Formula; Symmetry; Theory; Result
In; P63/m; DFT (PBEsol); density of states within about 0.4 eV of the Fermi level 0.483 states/eV per atom
AgCu4F8; C2/m; DFT (PBEsol); "density of states within about 0.4 eV of the Fermi level 0.378 states/eV per atom; spin polarisation near the Fermi level -98.29 %; largest spin moment on one atom 0.570 μB"